Calculated properties

bare, unpassivated (110) NiAl, C atom (bonded to 3 H and N; one of 6 alike) of intact adsorbed SiH(NMe2)3, adsorption density 1.08 nm⁻² by r2SCAN ΔSCF on r2SCAN+rVV10 geometries (remark: not checked against measurements; at best metastable, as a reacted form is lower) => initial-state part of the C 1s shift (relative to C bonded to 3 H and N in gaseous SiH(NMe2)3, after adding the adsorbate-free surface's work function) 2.04 eV
reaction cyclo[CH2CH2CH2CH2CH2]* → cyclo[CH2CH2CH2CH2CH]* + H* on Si-terminated TiSi(210) (axes b < c < a) by r2SCAN+rVV10//rev-vdW-DF2 (remark: the same calculation in rev-vdW-DF2 missed its lab check) => activation energy from the adsorbed reactant 1.00 eV, Ea,app (from the gas-phase reactant) 0.45 eV
an isolated pair of neutral Cl and Ti atoms, lowest electronic state found, spin-unrestricted by scalar-relativistic LDA (remark: unlike r2SCAN's) => net number of unpaired electrons at 1 Å 3, net number of unpaired electrons at 1.1 Å 3, net number of unpaired electrons at 1.8 Å 1
gas-phase dissociative ionization e⁻ + GaMe(OSiMe3) → GaMe + OSiMe3⁺ (rearranged) + 2 e⁻ by B2GP-PLYP-D3(BJ)//ωB97X-D3(BJ) (remark: not checked against measurements) => 0 K thermochemical limit for the reaction 9.14 eV
non-crystalline In-Ga oxide of metal composition In:Ga = 1:5, O atom (bonded to 2 In and 2 Ga at 1.95 to 2.24 Å), quenched, defect-free, sample ID 2 by r²SCAN (remark: such values missed their lab check; a learned potential made the glass) => C_Q(¹⁷O) 2.95 MHz, electric field gradient asymmetry parameter 0.39
a-InGaZnO (In:Ga:Zn = 4:1:1), 12 non-hydroxyl O atoms (those within 4 Å of the defect) at interstitial H (charge -1; as a hydroxyl; nearest metals In at 2.4 Å, Zn at 2.6 Å, In at 2.8 Å, In at 2.8 Å and In at 3.1 Å) by r²SCAN (remark: not checked against measurements; a learned potential made the glass; metals trap two of the electrons, and in HSE06 such forms are almost never as stable as charge +1; includes a lasting rearrangement of the glass; without the cell's charged background, about 0.2 eV higher per unit of positive charge) => mean O 1s ΔBE (initial state, same atoms, defective minus defect-free) -0.10 eV
transition state in the aqueous cleavage of the Ge-Si bond of GeH-Si at a corner of a ten-atom cage cut from silicon and capped with H, as on a (111) face, with Si elsewhere (a cluster model of SiGe) by HF2⁻, 3 further explicit waters, etchant at 1 mol/L, direct path with no adduct; at this point: Ge-F forms, Ge-Si breaks and H transfer by ωB97M-V/SMD//B3LYP-D4 => WBI of the Ge–Si bond to the leaving group 0.08, IAO charge on the central Ge atom 0.50 e, IAO charge on the leaving Si -0.18 e, bond order (Wiberg) of the nascent Ge–F bond 0.52
reaction of BCl₃ with H₂O₂ to form BCl₂OOH and HCl in the gas phase by transition-state theory with Eckart tunneling on r2SCAN-D4//ωB97X-D3(BJ) (remark: the same calculation in ωB97M-V missed its lab check on rates) => common logarithm of the high-pressure limiting rate coefficient in cm³ molecule⁻¹ s⁻¹ at 100 °C -18.3, common logarithm of the high-pressure limiting rate coefficient in cm³ molecule⁻¹ s⁻¹ at 200 °C -17.4, common logarithm of the high-pressure limiting rate coefficient in cm³ molecule⁻¹ s⁻¹ at 300 °C -16.7, common logarithm of the high-pressure limiting rate coefficient in cm³ molecule⁻¹ s⁻¹ at 400 °C -16.2
gaseous MoF2Cl2⁺, cation of: dichlorodifluoromolybdenum by ωB97M-V//ωB97X-D3(BJ) => ground-state 2S + 1 value 2
a shorted capacitor of tetragonal (P4mm) KNbO3 (001) between Pt(001) electrodes, 17 cation planes thick, ending in NbO2, fcc Pt strained to fit the film, abrupt single-domain model, at the interface that the polarization points away from by r2SCAN+rVV10 (remark: not checked against measurements) => out-of-plane separation Δz between the film's outermost cations and the electrode's terminating plane 2.20 angstrom, out-of-plane buckling of the electrode's atomic layer adjacent to the film 0.00 angstrom, σ_Bader (electrode half next to the interface) -0.46 e/nm², mean O Bader charge (outermost O sites of the film) -1.14 e, signed distance from the film's outermost cation plane to its outermost oxygen atom (outward positive) 0.01 angstrom
the gas-phase dissociative electron attachment e⁻ + Nb(vinyl)F4 → NbF4 + C2H3⁻ by B2GP-PLYP-D3(BJ)//ωB97X-D3(BJ) (remark: not checked against measurements) => 0 K thermochemical limit for the reaction 2.20 eV
ZnO:Mo (P6₃mc) with [Mo] = 8.8×10²⁰ cm⁻³ (2.08% of Zn sites), periodically repeated neutral dopants, lattice constants fixed at the undoped r2SCAN values, no SOC by TASK on r2SCAN geometries (remark: not checked against measurements) => band velocity at the Fermi surface normalized to the undoped band's (corrected for the dopant array's band folding) 0.95, retained spectral weight (unfolded band, Fermi surface) 92 %, Mo character of the band at the Fermi surface 3.4 %, Fermi-surface band character from the original atom on the dopant site, before substitution 0.9 %
orthorhombic (oIII, Pca2_1) HfO₂ with 3.12% of its oxygen sites left vacant without charge compensation, monodomain (111) film under 0% biaxial epitaxial strain, Hf₃₂O₆₂ cell, long axis along 1, polarization (relative to fluorite) along 3 by PBEsol (remark: not checked against measurements) => d33,eff of a clamped film along the film normal -1.64 pm/V
reaction 2 Ru(Me-amd)2(CO)2(g) + 9 SiH2Cl2(g) → Ru2Si3(s) + 6 SiHCl3(g) + 4 CH3NCCH2(g) + 4 HCN(g) + 4 CO(g) + 12 H2(g), Me-amd: N,N'-dimethylacetamidinate by RPBE//rev-vdW-DF2 (remark: this method missed its lab check, putting depositions too far uphill) => E_elec(products) − E_elec(reactants) 11.66 eV, reaction free energy ΔG(T = 200 °C, pi = 1 bar for each gas) -2.83 eV, reaction free energy ΔG(T = 300 °C, pi = 1 bar for each gas) -5.35 eV, reaction free energy ΔG(T = 400 °C, pi = 1 bar for each gas) -7.88 eV
diamond cubic Si in Fd3̄m, no. 227, substitutional Ir dopant, charge 0, spin 1/2, about C3v symmetry, nucleus: Ir with 4 Si at 2.31 to 2.34 Å, part of the defect and with the most spin by DD-PBE0 on HSE06 geometries (remark: transition-metal guests' couplings missed their lab check; much of the isotropic part may be the PAW potential's error; the PAW potential made test molecules' isotropic parts too large; the orbital term is left out, and may be large; the isotropic part lacks core polarization) => isotropic ¹⁹³Ir hyperfine coupling a -9.36 MHz
monoclinic ZrO₂, space group P21/c, with La on 12.5% and Nb on 12.5% of cation sites, zero external stress, random alloy modelled by one Zr₂₄La₄Nb₄O₆₄ SQS by HSE06 (remark: not checked against measurements) => one third of the trace of the optical dielectric tensor 4.58
amorphous In-Ga-Zn oxide (In:Ga:Zn = 3:2:1), O atom (bonded to 3 In at 2.07 to 2.13 Å), defect-free, quenched sample 2 by LAK on r2SCAN geometries (remark: such values missed their lab check; a learned potential made the glass) => C_Q(¹⁷O) 5.75 MHz
AlN (wurtzite), B content 16.7% of cation sites, (0001) thin film under 0% biaxial strain, one quasirandom Al₄₀B₈N₄₈ supercell, monodomain state by LDA (remark: the same calculation in r2SCAN+rVV10 missed its lab check) => d33,eff of a clamped film along the film normal 3.64 pm/V
gas-phase DEA reaction AlF(NH₂)₂ + e⁻ → Al(NH₂)₂ + F⁻ by CCSD(T)//ωB97X-D3(BJ) (remark: not checked against measurements) => 0 K thermochemical limit for the reaction 3.57 eV
amorphous Si₃N₄ with surface densities of 4.3 NH₂ and 4.3 NH per nm², reaction [C5H7O2]* + Mo(MeCp)(CO)2(NO) → [C5H7O2]Mo(MeCp)(CO)(NO)* + CO (Mo(MeCp)(CO)2(NO) = dicarbonyl(methylcyclopentadienyl)(nitrosyl)molybdenum) at a full inhibitor layer of acetylacetone (enol) (bound by Hacac + NH2* → C5H7O2* + NH3; 3.4 per nm²), less one molecule per cell,, surface cell area 1.16 nm² by r2SCAN+rVV10 (remark: not checked against measurements; an unconfirmed saddle; its edge-sharing tetrahedra may be unusually reactive; one patch of a glass that a learned potential made; the slab has a lower form) => apparent activation energy relative to the separated reactants 0.86 eV, activation barrier relative to the adsorbed state 1.68 eV
FSG (SiOF) with 7 at.% F (modeled as Si₃₆F₈O₆₈), reaction Si-O + H2O → Si-OH + H-O of one molecule with one Si-O bond, arithmetic mean across 3 typical bonds by rev-vdW-DF2 on r2SCAN+rVV10 geometries (remark: barely checked against measurements; the glass is a bond-switching model; probably about 0.2 eV too low, to judge by coupled cluster on molecules) => E(TS) − E(free molecule) − E(empty glass) 1.33 eV, reaction barrier measured from the molecule's most stable state beside the bond 1.46 eV
α-Al2O3 in R-3c, C on O's site, charge +4, C relaxed off the site, like an interstitial beside a vacancy, no free-carrier scattering, 1e20 defects/cm³, averaged over directions by r2SCAN + T-matrix and Boltzmann transport (remark: this method missed its lab check on dopants that give free carriers; the defect's scattering is probably a little low) => reduction in lattice thermal conductivity at 300 K 35 %, increase in thermal resistivity at 300 K 14 m K/kW
Sc₂C₃ in I4̄3d, no. 220 by rev-vdW-DF2 (remark: has imaginary modes) => atomic volume 11.2 Å3/atom
1,3-dimethylimidazol-2-ylidene adsorbed on Ru(0001), with a full layer of H in fcc hollows, coverage 0.99 × 10¹⁴ cm⁻², molecular state by rev-vdW-DF2 (remark: at best metastable, as a reacted form is lower in r2SCAN+rVV10) => minimum C-Ru distance between adsorbate C and surface Ru 2.08 angstrom
CoSi in P2₁3, no. 198, Zn at the Si position by r²SCAN => defect relaxation volume (216-site supercell) 3.1 Å3, distance from the point-defect atom to the closest cobalt atom 2.38 angstrom, Bader charge of the Zn defect atom 0.31 e
amorphous SiO₂ surface bearing 4.1 OH groups per nm², reaction [CH3O3S]* + Hf(NMe2)4 → NMe2* + [CH3O3S]Hf(NMe2)3 (Hf(NMe2)4 = tetrakis(dimethylamido)hafnium) at a full inhibitor layer of methanesulfonic acid (bound by MeSO3H + OH* → CH3SO3* + H2O; 3.4 per nm²), A = 1.45 nm², P = 10 Pa by transition-state theory on r2SCAN+rVV10 (remark: not checked against measurements; an unconfirmed saddle; one patch of a glass that a learned potential made; the separated products may be too high; the slab has a lower form; with estimated vibrations) => log10 of the net turnover frequency in s⁻¹ at 150 °C, neglecting competing reactions -4.3, log10 of the net turnover frequency in s⁻¹ at 250 °C, neglecting competing reactions -4.5, log10 of the net turnover frequency in s⁻¹ at 350 °C, neglecting competing reactions -4.6
SiH3CH3 adsorbed on Si-terminated ZrSi2(021) (axes c < a < b) by r2SCAN+rVV10//rev-vdW-DF2 (remark: the same calculation in rev-vdW-DF2 missed its lab check) => adsorption energy E_ads (negative = bound) -0.47 eV, E_form (ref. CH₄(g), SiH₄(g), H₂(g)) -0.21 eV
gaseous Si(CH2)(CH3)2(OCH3) by ωB97X-D3(BJ) => net dipole moment 1.16 D
reaction of NH₂OH, via its O atom, with the SiO₂ cluster model Si(OH)F₂-OSiH₃ that breaks the Si–O bond in aqueous solution, 3 added explicit waters, c(etchant) = 1 mol/L, associative path instead of the lowest path located by ωB97M-V/C-PCM//B3LYP-D4 (remark: this method missed its lab check) => effective activation Gibbs energy at 25 °C (maximum rise above the lowest preceding minimum, reactants included) 73.4 kJ mol⁻¹
Zn(C₂H₅)₂_ads + MoF₆_ads → Zn(C₂H₅)₂F_ads + MoF₅_ads over Mo(110) by rev-vdW-DF2 (remark: this method missed its lab check; an adsorbed state has a lower form, perhaps behind a barrier; the path may rise further; only an estimate, as no saddle converged; further bonds break past the saddle) => reaction barrier referenced to the separately adsorbed reactants 0.12 eV
H₃PO₄-induced Ti–O bond scission in Ti(OH)₃-OSi(OH)₃ (a cluster representing titanium silicate) in water, 3 additional explicit waters, etchant concentration 1 mol/L, via initial coordination of the entering group to the metal by PBE0-D3(BJ)/SMD//B3LYP-D4 (remark: this method missed its lab check; the metal has fewer neighbors than in many solids, so may react far more easily than its film; the metal may hold too few waters; ωB97M-V's barriers on metals are below measured ones; forms with a further bridge, which can be much lower, were left out) => Gibbs free energy barrier at 25 °C (largest rise from the reactants or any preceding minimum, including off-path minima) 44.4 kJ mol⁻¹, log10(k_Eyring/s⁻¹) per bond at 25 °C with 1 mol/L etchant 5.0
reaction Ir(EtCp)(chd)* + O* → Ir(cyclo[C(CHCH3)CHCHCHCH])(chd)* + OH* on Ir(111), chd: 1,3-cyclohexadiene by harmonic transition-state theory on optB88-vdW//rev-vdW-DF2 (remark: the same calculation in rev-vdW-DF2 missed its lab check on barriers) => lg(kf/s⁻¹) at 200 °C, site-normalised, unit coverages 0.8, lg(kf/s⁻¹) at 300 °C, site-normalised, unit coverages 3.2, lg(kf/s⁻¹) at 400 °C, site-normalised, unit coverages 4.9, lg(k_rev/s⁻¹) at 300 °C, site-normalised, unit coverages -17.5